DFT results

We ran DFT (r2SCAN) on CdScO5As (C2/c) and found that its arsenic electric field gradient (Vzz) is 2.30 ×10²¹ V/m², its As-site field-gradient asymmetry parameter is 0.94, its magnitude of e²qQ/h at the As site is 17.3 MHz and its highest-frequency As NQR line is 9.83 MHz. We ran r2SCAN+rVV10 on NH4LiPO3F (P2_1/c) and found that its average Bader volume of Li is 3.0 Å³, its average Bader volume of P is 2.9 Å³, its average Bader volume of O is 16.7 Å³, its average Bader volume of N is 14.8 Å³, its average Bader volume of H is 2.3 Å³ and its average Bader volume of F is 15.0 Å³.